First-principles data

MgO, Cu_Mg, -1 charge state, 1 × 10²⁰ defects per cm³, at 300 K within the relaxation time approximation, excluding scattering by free carriers
functional: r2SCAN + T-matrix and Boltzmann transport
remark: this method missed its lab check on dopants that give free carriers; the defect's scattering is probably a little low
phonon frequency (below which 50% of the heat is carried): 6.5 THz
phonon mean free path (below which 50% of the heat is carried): 30 nm

gaseous TiCl3Br, name: bromotrichlorotitanium
functional: binary-encounter-Bethe (BEB) theory on Hartree-Fock orbitals with an ωB97M-V threshold
remark: not checked against measurements; Hartree-Fock's electronic state may differ from DFT's
peak total electron-impact ionization cross section: 15.4 Å²
electron energy at the peak of the ionization cross section: 71 eV

InGaZnO4 in the amorphous state, In atom (bonded to 5 O at 2.08 to 2.31 Å), sample 7, generated by quenching, no defect introduced
functional: LAK on r2SCAN geometries
remark: such values missed their lab check, which had only other elements; a learned potential made the glass
quadrupole coupling C_Q of ¹¹⁵In: 168 MHz

reaction SiCl2(NH2)2(g) + e⁻ → SiCl2(NH2)⁻(g) + NH2(g)
functional: CCSD(T)//ωB97X-D3(BJ)
remark: not checked against measurements
thermochemical threshold energy at 0 K: 2.53 eV

CH3CH(CH3)C(CH3)CH3 surface species on a RuAl(100) slab with aluminum termination
functional: optB88-vdW//rev-vdW-DF2
remark: the same calculation in rev-vdW-DF2 missed its lab check
formation energy (against CH4(g) and H2(g)): 3.07 eV

pseudomorphic Rh on bare cubic TaN(100)
functional: PBEsol
remark: the same calculation in r2SCAN+rVV10 missed its lab check on wetting; depends on the slab's thickness, as the crystal is unstable; includes a change of the substrate itself; a soft, vacancy-free slab, unlike the real crystal; the slab's layers can slide, which moves energies by 0.2 eV
energy per atom to add monolayer 1 from the unstrained bulk metal (negative if it wets): 0.56 eV
change in surface energy from the first monolayer, against the bulk metal: 0.94 J/m²
binding energy per atom of the first monolayer against free atoms (positive if bound): 6.11 eV

fcc Ir(111)/F/fcc Ir(111) junction with 3.5 F atoms per nm², sequence from the lowest layer up, close-packed rows parallel, top and bottom leads aligned
functional: r2SCAN
remark: an idealized interface
net Bader charge per area of the F: -2.1 e/nm²

Cl abstraction from Cp2ScCl* by Al(CH3)2Cl* yielding Cp2Sc* and Al(CH3)2Cl2* on the Al/Sc termination of Al3Sc(111)
functional: harmonic transition-state theory on r2SCAN+rVV10//rev-vdW-DF2
remark: the same calculation in rev-vdW-DF2 missed its lab check on barriers; the path may rise further; only an estimate, as no saddle converged; further bonds break past the saddle
log10 of the forward rate constant in s⁻¹ (200 °C, per site at unit coverages): 8.2
log10 of the forward rate constant in s⁻¹ (300 °C, per site at unit coverages): 9.0
log10 of the forward rate constant in s⁻¹ (400 °C, per site at unit coverages): 9.5
log10 of the backward rate constant in s⁻¹ (300 °C, per site at unit coverages): 12.3

the gas-phase dissociative ionization e⁻ + MoF2Cl3 → MoF2Cl2 + Cl⁺ + 2 e⁻
functional: CCSD(T)//ωB97X-D3(BJ)
remark: not checked against measurements; some of this molecule's thresholds have a large triples correction
thermochemical threshold energy at 0 K: 15.18 eV

O vacancy near the amorphous HfO2/amorphous SiO2 interface, site in the amorphous HfO2 film, 5.5 Å off interface 1, CN = 3 (Hf)
functional: HISS
remark: one site in one model; shallow levels aren't counted; a lower structure may be missing
stable charge with the Fermi level at the VBM of amorphous HfO2: 2 e
stable charge with the Fermi level at the CBM of amorphous HfO2: 0.00 e

the gas-phase dissociation YCl3(PH3)⁺ → YCl3 + PH3⁺
functional: ωB97M-V//ωB97X-D3(BJ)
remark: not checked against measurements
dissociation energy at 0 K: 0.89 eV

AlH2F/Ru(0001)
functional: detailed balance with unit sticking on RPBE//rev-vdW-DF2
remark: the same calculation in rev-vdW-DF2 missed its lab check on binding energies
log10 of the desorption rate constant in s⁻¹ (200 °C): -13.8
log10 of the desorption rate constant in s⁻¹ (300 °C): -8.5
log10 of the desorption rate constant in s⁻¹ (400 °C): -4.9

β-Si3N4(0001) slab carrying 6.0 OH and 6.0 NH surface groups per nm², reaction O-H* + HfCp(NMe2)3 → O-Hf(C5H5)(NMe2)2* + HNMe2 (HfCp(NMe2)3 = (cyclopentadienyl)tris(dimethylamido)hafnium), lateral cell area: 1.50 nm²
functional: ωB97M-V//r2SCAN+rVV10
remark: not checked against measurements; the slab has a lower form
reaction energy (from the separated reactants to the separated products): -1.68 eV

amorphous HfO2 with 6.7 OH per nm², reaction [I]* + HfCp(NMe2)3 → NMe2* + [I]Hf(C5H5)(NMe2)2 (HfCp(NMe2)3 = (cyclopentadienyl)tris(dimethylamido)hafnium) at a full inhibitor layer of iodoethane (bound by EtI → C2H5* + I*; 1.7 per nm²), less one molecule per cell,, 1.19 nm² cell, gas at 10 Pa
functional: transition-state theory on optB88-vdW//r2SCAN+rVV10
remark: not checked against measurements; one patch of a glass that a learned potential made; with estimated vibrations
log10 of the rate constant of the reaction from the adsorbed state in s⁻¹ (250 °C): -4.5

SiH2Cl2 on clean C54-TiSi2(001), coverage 0.64 per nm², reacted: split into SiH2 (on Si and Ti) and 2 × Cl (on Ti), 2 Si-Cl bonds opened
functional: r2SCAN+rVV10
remark: not checked against measurements; the thin slab distorts; the surface is metastable, as it has a lower form; other products may be lower
reactive adsorption energy from the gas (negative if exothermic): -3.29 eV

amorphous In-Ga-Zn oxide (In:Ga:Zn = 1:3:6), Zn atom (bonded to 3 O; 2.79 Å from the defect) at interstitial H (charge +1; as a hydroxyl; nearest metals Ga at 2.4 Å, Zn at 2.6 Å, Zn at 2.7 Å, Zn at 2.8 Å and Ga at 3.2 Å)
functional: r2SCAN
remark: such values missed their lab check; a learned potential made the glass
quadrupole coupling C_Q of ⁶⁷Zn: 52.7 MHz
field-gradient asymmetry η: 0.53

fourth transition state in the aqueous cleavage of the Si-N bond of Si(NHSiH3)F2-NHSiH3 (a cluster model of silicon nitride) by water, 3 further explicit waters, in pure water, associative path; at this point: Si-N breaks
functional: B3LYP-D4/C-PCM
Si-N distance (bond to the leaving group): 2.484 Å
magnitude of the imaginary frequency: 134 cm-1

gas-phase reaction HiPr-amd → CH3CH(CH3)NC(CH3)NC(CH3)CH3 + H2, HiPr-amd: N,N'-diisopropylacetamidine
functional: PBE0-D3(BJ)
remark: not checked against measurements
reaction enthalpy at 298 K: 113.3 kJ/mol
reaction entropy at 298 K and 1 bar: 126 J/(mol K)

amorphous Al2O3 with 7.2 OH per 100 Å² of surface, reaction O-H* + HfCl4 → O-HfCl3* + HCl at a full inhibitor layer of butylphosphonic acid (bound by BuPO3H2 + OH* → PC4H10O3* + H2O; 5.4 per nm²), less one molecule per cell,, 10 Pa gas pressure, 1.11 nm² cell
functional: transition-state theory on r2SCAN+rVV10
remark: not checked against measurements; from a constrained structure, not a true saddle; one patch of a glass that a learned potential made; the products lie above the transition state; the reference layer relaxed to a lower form; the slab has a lower form; the top may be a constrained point on the way into the layer; with estimated vibrations
log10 of the net rate per site in s⁻¹, ignoring competing reactions (150 °C): -0.5
log10 of the net rate per site in s⁻¹, ignoring competing reactions (250 °C): -0.1
log10 of the net rate per site in s⁻¹, ignoring competing reactions (350 °C): 0.1

HCHO* dissociation to HCO* + H* on the NiAl(110) surface exposing both Al and Ni
functional: rev-vdW-DF2
remark: this method missed its lab check
activation barrier from the adsorbed reactant: 0.73 eV
energy of the transition state relative to the gas-phase reactant: -0.49 eV

single Cu adatom at a close-packed Cu(100) step with Ta occupying half of the edge sites in alternation
functional: transition-state theory on RPBE with PBEsol's prefactor
remark: the same calculation in r2SCAN+rVV10 missed its lab check on barriers; the added element's arrangement is assumed
rate per path of hopping on the terrace (25 °C): 1400 s⁻¹
rate per path of hopping on the terrace (100 °C): 110000 s⁻¹
rate per path of hopping on the terrace (250 °C): 1.6e+07 s⁻¹
rate per path of hopping on the terrace (400 °C): 2.5e+08 s⁻¹

AlSb, Zn_Al, defects of charge -1, ignoring scattering from mobile carriers
functional: r2SCAN + T-matrix and Boltzmann transport
remark: this method missed its lab check on dopants that give free carriers; the defect's scattering is probably a little low
threshold defect concentration (lowering the lattice thermal conductivity at 300 K by 10%): 1.4e+19 cm⁻³
threshold defect concentration (lowering the lattice thermal conductivity at 300 K by 50%): 2.2e+20 cm⁻³

reaction Ru(acac)2(CO)2(g) + 3/2 SiH3Cl(g) → RuSi(s) + 4/5 CH2CCCCH2(g) + 1/2 SiHCl3(g) + 2 CH3CHO(g) + 4 CO(g) + 17/5 H2(g), acac: acetylacetonate
functional: ωB97M-V with measured sublimation enthalpies and rev-vdW-DF2's formation energy of the solid
remark: this method missed its lab check
reaction enthalpy at 298 K: 5.45 eV

amorphous mixed oxide of indium, gallium and zinc in the atomic proportions 2:1:1, O atom (bonded to 2 In and 1 Ga; 3.58 Å from the defect) at an O vacancy holding one H (charge +1; as H on metal; the missing O was bonded to 2 In and 1 Ga; nearest metals In at 2.1 Å, In at 2.1 Å, Ga at 2.8 Å, Zn at 3.7 Å and Ga at 3.9 Å)
functional: HSE06 on r2SCAN geometries
remark: such values missed their lab check; a learned potential made the glass; includes a lasting rearrangement of the glass
quadrupole coupling C_Q of ¹⁷O: 5.84 MHz

wurtzite Al0.75Sc0.25N with Zn on 12.5% of the cation sites and compensating vacancies on 4.17% of the N sites, stress-free, one quasi-random Al30Sc12Zn6N46 cell, lowest unconstrained path found for polarization reversal in 48 formula units
functional: r2SCAN+rVV10
volume per cation site (at the transition state): 23.14 Å³
c/a ratio (at the transition state): 1.517
calculated band gap (at the transition state): 1.47 eV

Na adatom on free-standing 1H-MoS2 monolayer with a Mo monovacancy
functional: RPBE on r2SCAN+rVV10 geometries
remark: not checked against measurements; leaving the opening costs more
barrier to pass through the sheet from where it lands: 1.07 eV

bare Mo(110) substrate, ordered monolayer of the phosphonic acid C6H6F9O3P (R-PO(OH)2 → RPO3H* + ½ H2, R = 1H,1H,2H,2H-perfluorohexyl), 1-molecule cell, 2.38 molecules/nm²
functional: optB88-vdW on rev-vdW-DF2 geometries
remark: not checked against measurements; noisy by about 0.05 eV
work function of the uncoated surface: 4.85 eV

amorphous Ga-Zn oxide (Ga:Zn = 1:5), O atom (bonded to 1 Ga and 2 Zn; 3.01 Å from the defect) at interstitial H (charge +1; as a hydroxyl; nearest metals Zn at 2.6 Å, Zn at 2.7 Å, Zn at 2.8 Å, Zn at 3.0 Å and Zn at 3.0 Å)
functional: r2SCAN
remark: such values missed their lab check; a learned potential made the glass; includes a lasting rearrangement of the glass
quadrupole coupling C_Q of ¹⁷O: 5.03 MHz
field-gradient asymmetry η: 0.56

MFM capacitor at 0 V (ferroelectric: tetragonal P4mm PbTiO3 (001), both electrodes: Pt (001)), 21 cation planes thick, ending in TiO2, fcc Pt strained to fit the film, abrupt single-domain model, planes counted from the interface that the polarization points away from
functional: r2SCAN+rVV10
remark: not checked against measurements
out-of-plane polar cation-anion offset in cation plane 19: 0.33 Å
out-of-plane polar cation-anion offset in cation plane 20: 0.40 Å
out-of-plane polar cation-anion offset in cation plane 21: 0.41 Å

non-crystalline In-Ga oxide of metal composition In:Ga = 1:2, In atom (with a share of the trapped electrons; neighbours O at 2.11, 2.17, 2.19, 2.24 and 2.27 Å; nearest metal In at 2.75 Å; 6.0 Å from the defect) at an O vacancy holding one H (charge -1; as H on metal; the missing O was bonded to 4 Ga; nearest metals Ga at 1.7 Å, Ga at 2.0 Å, Ga at 2.2 Å, Ga at 2.2 Å and Ga at 3.3 Å)
functional: r2SCAN
remark: not checked against measurements; a learned potential made the glass; it may ionize in a larger cell; metals trap two of the electrons, and in HSE06 such forms are almost never as stable as charge +1; without the cell's charged background, about 0.2 eV higher per unit of positive charge; with the core hole its sign may differ
initial-state In 1s binding-energy shift (relative to its element's mean in the defect-free film): -0.54 eV
initial-state In 1s binding-energy shift (relative to the same atom without the defect): -0.38 eV

the reaction iPr-amd* → CH3CH(CH2)NC(CH3)NCH(CH3)CH3* + H* on Al/Co-terminated CoAl(110), iPr-amd: N,N'-diisopropylacetamidinate
functional: RPBE//rev-vdW-DF2
remark: not checked against measurements
reaction energy (each species adsorbed separately): -0.55 eV

neutral Ar atom interacting with a neutral Xe atom in vacuum, spin treatment: unrestricted, state: lowest found
functional: scalar-relativistic r2SCAN
expectation value of S² (3.25 Å apart): 0.00
expectation value of S² (3.5 Å apart): 0.00
expectation value of S² (3.75 Å apart): 0.00